Simulation summary

Compound	Symmetry	Case	Theory	Remark	Result
MoCl5/H/Si0.5Ge0.5(100)-(2×1) with 1 ML H, i.e. one H per surface dimer atom	-	molecularly adsorbed at 0.82 per nm²	r2SCAN+rVV10	one random arrangement of the alloy; a bond of the surface opens	adsorption-induced deformation energy of the surface 1.71 eV; distortion energy of the adsorbate, E_dist,ads 0.87 eV; interaction energy between the deformed adsorbate and the deformed surface -3.42 eV; E_c^nl contribution to E_ads -0.52 eV; ZPE change on adsorption 0.02 eV; harmonic wavenumber of the highest-frequency adsorbate mode 422 cm⁻¹
tetragonal Hf0.5Zr0.5O2:Te (P42/nmc, Te at 3.12% of cations)	-	σ = 0, single SQS configuration, Zr16Hf15TeO64	DFT-r2SCAN	not checked against measurements	calculated band gap (counting any defect levels) 3.95 eV
amorphous InGaZnO4	-	O atom (neighbours Ga at 1.90 Å (which has 4 O), In at 2.12 Å (5 O), In at 2.30 Å (5 O), In at 2.59 Å (6 O); 3.93 Å from the defect) at an O vacancy (charge +2; the missing O was bonded to 1 In, 1 Ga and 1 Zn; nearest metals In at 2.2 Å, Ga at 2.4 Å, Zn at 2.7 Å, Zn at 2.8 Å and In at 3.2 Å)	r2SCAN with a full core hole	such values missed their lab check; a learned potential made the glass	ΔE_onset (O K-edge XAS, relative to the same atom without the defect) 0.25 eV; O K-edge absorption centroid shift relative to the same atom without the defect -0.56 eV
AlN	P63mc, No. 186	wurtzite, uniaxial strain perpendicular to the (11-20) plane, in-plane lattice parameters fixed	DFT-r2SCAN	-	true axial stress σ_t under 18% tensile strain 46.4 GPa; true axial stress σ_t under 21% tensile strain 49.3 GPa
Gd-doped polar orthorhombic ZrO2 (Pca2₁) with Gd on 6.25% of cation sites and charge-compensating vacancies on 1.56% of O sites	-	film constrained in plane to the (111) net of the polar phase, biaxially strained by +1%, own lowest-energy orientation, alloy modeled by one Zr30Gd2O63 SQS	r2SCAN+rVV10	not checked against measurements	short lattice constant of the pseudocubic cell 5.107 Å; b_pc (a_pc ≤ b_pc ≤ c_pc) 5.150 Å; longest pseudocubic lattice constant 5.296 Å
Sc4NCl6	Pbam	r2SCAN structure, axes c < a < b	DFT-PBEsol	-	ρ₀λ product along a (constant mean free path approximation) 425 ×10⁻¹⁶ Ω m²; resistivity–mean free path product for transport along b, constant-λ approximation 434 ×10⁻¹⁶ Ω m²; ρ₀λ product along c (constant mean free path approximation) 18.7 ×10⁻¹⁶ Ω m²; ρ_0λ from the directionally averaged conductivity in the constant-mean-free-path approximation 51.6 ×10⁻¹⁶ Ω m²
Ta-site B in amorphous Ta50Si20N30	-	site average	DFT-r2SCAN	not checked against measurements; a learned potential made the glass	substitution energy relative to bulk B and bulk Ta 1.93 eV
transition state of the gas-phase ligand exchange WH2Cp2 + AlCl3 → WHCp2Cl + AlHCl2	-	singlet PES	ωB97X-D3(BJ)	-	W···H separation in the bond undergoing cleavage 2.45 Å; Mayer bond order (MBO) of the W–H bond being broken 0.26; Al···Cl separation in the bond undergoing cleavage 2.18 Å; Mayer bond order (MBO) of the Al–Cl bond being broken 0.86; d(W–Cl) of the forming bond 3.03 Å; MBO of the forming W–Cl bond 0.33
In-Ga-Zn oxide (amorphous, 3:1:2 metal atomic ratio)	-	O atom (bonded to 1 In and 2 Ga; to 1 In and 3 Ga without the defect; 2.18 Å from the defect) at an O vacancy holding two H (charge 0; as two H on metals; the missing O was bonded to 2 In and 1 Ga; nearest metals In at 1.8 Å, Ga at 2.1 Å, In at 2.4 Å, Ga at 3.1 Å and Zn at 3.4 Å)	HSE06 on r2SCAN geometries	such values missed their lab check; a learned potential made the glass; includes a lasting rearrangement of the glass	¹⁷O NMR quadrupolar coupling parameter C_Q 2.88 MHz
the reaction CH2CO* → CH2* + CO* on Ru(10-15)	-	-	optB88-vdW//rev-vdW-DF2	the same calculation in rev-vdW-DF2 missed its lab check; the saddle is mainly another motion than the bond's breaking	transition-state energy relative to the adsorbed reactant 0.67 eV; transition-state energy referenced to the vapour-phase reactant -1.61 eV
a-WO3 with 4.1 OH/nm² (W native oxide model)	-	reaction O-H* + Ru(EtCp)2 → O-Ru(EtCp)* + EtCpH (Ru(EtCp)2 = bis(ethylcyclopentadienyl)ruthenium) at a full inhibitor layer of trimethoxy(propyl)silane (bound by Si(nPr)(OMe)3 + H* → SiC5H13O2* + CH4O; 2.0 per nm²), less one molecule per cell,, 1.46 nm² surface unit cell	HSE06-D3(BJ)//r2SCAN+rVV10	not checked against measurements; from a constrained structure, not a true saddle; one patch of a glass that a learned potential made	energy of the transition state with respect to the separated reactants -0.01 eV; surface reaction barrier starting from the adsorbed state 1.16 eV; ΔE‡ shift of the TS level by the inhibitor (inhibited − uninhibited, best site on each) 0.12 eV
In2 cluster adsorbed on clean alpha-Al2O3(0001)	-	most stable configuration found, no reaction with the surface	DFT-PBEsol	the same calculation in r2SCAN+rVV10 missed its lab check	binding energy per atom relative to isolated adatoms (positive = bound) 0.42 eV; reaction energy for cluster(N) → cluster(N−1) + isolated adatom, all adsorbed 0.83 eV; energy released per atom on forming the adsorbed cluster from free gas-phase atoms (positive if exothermic) 2.04 eV
one potassium atom on an unsupported 1H-MoSe2 monolayer with two neighbouring columns of selenium removed	-	-	RPBE on r2SCAN+rVV10 geometries	not checked against measurements	trans-sheet penetration energy barrier measured from the as-landed position 2.19 eV
CaPd2P2	I4/mmm	averaged over orientations, single crystal with fully diffuse surfaces	r2SCAN + a Boltzmann size-effect model	not checked against measurements; its bulk resistivity comes from a calculation that missed its lab check	295 K resistivity of a square nanowire, 5 nm × 5 nm cross-section 54.4 μΩ cm; 295 K resistivity of a square nanowire, 10 nm × 10 nm cross-section 39.4 μΩ cm; 295 K resistivity of a square nanowire, 20 nm × 20 nm cross-section 31.7 μΩ cm; 295 K resistivity of a square nanowire, 50 nm × 50 nm cross-section 27.2 μΩ cm
NiSi2	Fm-3m	free-standing 0.62 nm thick (111) film, 6 atomic layers, both faces Si-terminated and cut 0.78 Å above the next Ni layer, 300 K, current along [10-1]	RPBE on rescaled r2SCAN geometries	not checked against measurements; a slightly lower magnetic state may exist	ballistic Landauer conductance per unit width at μ − E_F = -0.2 eV 3.66 G₀/nm; ballistic Landauer conductance per unit width at μ − E_F = -0.1 eV 3.93 G₀/nm; ballistic Landauer conductance per unit width at μ − E_F = +0.1 eV 5.76 G₀/nm; ballistic Landauer conductance per unit width at μ − E_F = +0.2 eV 5.43 G₀/nm
gas-phase reaction e + ZrH3 → ZrH2 + H⁺ + 2e	-	-	CCSD(T)//ωB97X-D3(BJ)	not checked against measurements	thermochemical reaction threshold ΔE(0 K) 16.75 eV
LaRu4P12	Im-3, No. 204	r2SCAN-optimized geometry	PBEsol + Boltzmann transport with a constant mean free path	the same calculation in r2SCAN missed its lab check	295 K ordinary Hall coeff. (low field, − for electrons, + for holes) 2.39 ×10⁻¹⁰ m³/C
amorphous SiO2 film surface with an areal OH density of 4.1/nm²	-	reaction phenol → OPh* + H* (by O-H scission, opening one of the surface's Si-O bonds), 1.45 nm² surface unit cell	rev-vdW-DF2//r2SCAN+rVV10	r2SCAN+rVV10 missed its lab check on barriers; a lower path may exist; one patch of a glass that a learned potential made; the adsorbed and transition states count from slightly different forms of the surface; the slab has a lower form	surface reaction barrier starting from the adsorbed state 1.57 eV
180° polarization domain wall on the (010) plane of orthorhombic HfO2 (space group No. 29, Pca2_1)	-	tetragonal distortion pattern preserved, polar layers offset by half a unit cell, strain perpendicular to the polar axis of -1.5% along a and 0% along b	r2SCAN+rVV10	not checked against measurements	γ_DW 404 mJ/m²; barrier for the whole wall to move one step, with oxygen staying in its cation tetrahedron 129.7 mJ/m²; critical electric field for barrier-free sideways motion of the whole domain boundary at 0 K, with no O leaving its cation tetrahedron 6.2 MV/cm; change in polarization across the wall, with oxygen staying in its cation tetrahedron 112.6 μC/cm2; domain-wall expansion (wall-normal) 7 pm
elementary step hfac* + N2H4* → H(hfac)* + NH2NH* over Rh(111)	-	Hhfac: hexafluoroacetylacetone (enol), hfac: hexafluoroacetylacetonate	rev-vdW-DF2	this method missed its lab check; the saddle has no imaginary mode on a rigid slab; a lower minimum lies just before the saddle; the top lies below the separated reactants or products	activation barrier from reactants adsorbed at infinite separation -0.12 eV
monoclinic HfO2(010) between TiN(001) electrodes with 7.5 more O per nm²	-	F on O's site (1.6 Å into the monoclinic HfO2(010) from the electrode's outer plane; nearest its centre are F at 0.0 Å, Ti at 2.0 Å and Hf at 2.0 Å) in a stack	PBEsol on r2SCAN geometries	atoms' shifts narrowly missed their lab check; one small model of the interface	defect-induced O 1s core-level binding-energy shift without final-state effects, for an individual atom 2.8 Å from the defect centre 0.01 eV; defect-induced N 1s core-level binding-energy shift without final-state effects, for an individual atom 2.8 Å from the defect centre 0.09 eV; defect-induced N 1s core-level binding-energy shift without final-state effects, for an individual atom 2.9 Å from the defect centre 0.11 eV; defect-induced O 1s core-level binding-energy shift without final-state effects, for an individual atom 2.9 Å from the defect centre 0.04 eV; defect-induced Ti 2p core-level binding-energy shift without final-state effects, for an individual atom 3.0 Å from the defect centre 0.01 eV; defect-induced O 1s core-level binding-energy shift without final-state effects, for an individual atom 3.1 Å from the defect centre 0.03 eV
Al/Ta co-doped tetragonal Hf0.5Zr0.5O2 (P42/nmc) with 12.5% Al and 12.5% Ta on the cation sites	-	σ = 0, single SQS configuration, Hf12Zr12Al4Ta4O64	DFT-HSE06	not checked against measurements; the tetragonal cell is distorted, and is tetragonal only on average	mean electronic dielectric constant 4.41
gaseous B(tBu)Cl2	-	name: (tert-butyl)dichloroborane	B2GP-PLYP-D3(BJ)//ωB97X-D3(BJ)	not checked against measurements	adiabatic electron affinity E_ea 0.16 eV; vertical detachment energy (VDE) of the anion 1.21 eV
aqueous acid–base equilibrium C6H14NO4⁺ ⇌ H⁺ + C6H13NO4	-	ligand, in any protonation state: bicinate	PBE0-D3(BJ)/SMD//B3LYP-D4 with no outer waters and a literature proton hydration energy	the same calculation in ωB97M-V/SMD missed its lab check; the method's mean absolute error on like measurements is 3.8 log units	dissociation constant (pKa, 25 °C) 1.3